DFT results

| crystal | case | method | remark | result |
|---|---|---|---|---|
| clean C54-TiSi2(001) | reaction Ru(acac)3 → C15H20O6Ru* + H* (by C-H scission; Ru(acac)3 = tris(acetylacetonato)ruthenium), slab cell with a surface area of 1.57 nm² | RPBE//r2SCAN+rVV10 | r2SCAN+rVV10 missed its lab check on barriers; crowded by its periodic images; other bonds change too; the adsorbed molecule has a nearly broken bond; the slab has a lower form | activation barrier (from the adsorbed state) 1.12 eV |
| aminated monoclinic HfO2(001) surface with 3.8 NH2 and 3.8 OH groups per nm² (all in bridging sites) | reaction O-H* + HfCl4 → O-HfCl3* + HCl, 1.06 nm² supercell, gas pressure 10 Pa | transition-state theory on r2SCAN+rVV10 | this method missed its lab check on sticking probabilities; the slab has a lower form | Arrhenius activation energy of the reaction from the adsorbed state (250 °C) 1.05 eV; log10 of the prefactor of the reaction from the adsorbed state in s⁻¹ (250 °C) 12.7; log10 of the rate constant of the reaction from the adsorbed state in s⁻¹ (250 °C) 2.6; log10 of the reverse rate constant in s⁻¹ (250 °C) 2.2; log10 of the reaction probability per collision (250 °C) 0.0 |
| clean Pt(111) | reaction Hf(NMe2)4 → C8H23HfN4* + H* (by C-H scission; Hf(NMe2)4 = tetrakis(dimethylamido)hafnium) at a full inhibitor layer of acetic acid (bound by AcOH → C2H3O2* + ½ H2; 7.2 per nm²), less one molecule per cell,, slab cell with a surface area of 1.67 nm² | r2SCAN+rVV10 | not checked against measurements; from a constrained structure, not a true saddle | transition-state energy (relative to the separated reactants) 0.19 eV; activation barrier (from the adsorbed state) 1.41 eV; shift of the transition-state energy by the inhibitor (inhibited less uninhibited surface, each at its best site) 3.71 eV |
| O-precovered Ru(0001) (θ = 0.25 ML, hcp hollows, 2×2 structure) | tetrakis(dimethylamido)hafnium adsorbed on a full inhibitor layer of (dimethylamino)trimethylsilane (bound by SiMe3(NMe2) → SiC3H9* + C2H6N*; 1.1 per nm²), less one molecule per cell,, slab cell with a surface area of 1.76 nm² | optB88-vdW//r2SCAN+rVV10 | not checked against measurements | molecular adsorption energy (negative if bound) -2.65 eV |
| clean W(110) | MoO2Br2 adsorbed on a full inhibitor layer of butanethiol (bound by BuSH → C4H9S* + ½ H2; 6.1 per nm²), slab cell with a surface area of 1.48 nm² | transition-state theory on rev-vdW-DF2//r2SCAN+rVV10 | not checked against measurements; the adsorbed precursor is ionized, so this holds only at about one per cell; with estimated vibrations | Arrhenius activation energy of molecular desorption (400 °C) 0.54 eV; log10 of the rate constant of molecular desorption in s⁻¹ (250 °C) 11.8; log10 of the rate constant of molecular desorption in s⁻¹ (400 °C) 13.0 |
| bare Co(0001) | reaction [C6H5N]H* + CoCp(CO)2 → [C6H5N]Co(CO)2* + CpH (CoCp(CO)2 = dicarbonyl(cyclopentadienyl)cobalt) at a full inhibitor layer of aniline (bound by aniline → C6H6N* + ½ H2; 2.0 per nm²), 1.47 nm² cell, gas at 10 Pa | transition-state theory on optB88-vdW//r2SCAN+rVV10 | not checked against measurements; with estimated vibrations | log10 of the net rate per site in s⁻¹, ignoring competing reactions (150 °C) -8.6; log10 of the net rate per site in s⁻¹, ignoring competing reactions (250 °C) -7.3; log10 of the net rate per site in s⁻¹, ignoring competing reactions (350 °C) -6.3 |
| bare Cu(111) | (2,4-dimethylpentadienyl)(ethylcyclopentadienyl)ruthenium adsorbed on a full inhibitor layer of butanethiol (bound by BuSH → C4H9S* + ½ H2; 6.1 per nm²), less one molecule per cell,, 1.48 nm² cell | transition-state theory on r2SCAN+rVV10 | not checked against measurements; with estimated vibrations | log10 of the rate constant of molecular desorption in s⁻¹ (150 °C) 12.6 |
| disordered RuO2 layer on Ru(0001), with 3.8 OH per nm² (a model of ruthenium's native oxide) | reaction O-H* + Hf(NEtMe)4 → O-Hf(NEtMe)3* + HNEtMe (Hf(NEtMe)4 = tetrakis(ethylmethylamido)hafnium), 1.57 nm² cell | r2SCAN+rVV10 | this method missed its lab check on barriers; a lower path may exist; a lower, reacted state exists; a structure isn't fully relaxed; includes a change of the surface's moments; includes a rearrangement of the surface; one patch of a glass that a learned potential made | activation barrier (from the adsorbed state) 0.30 eV |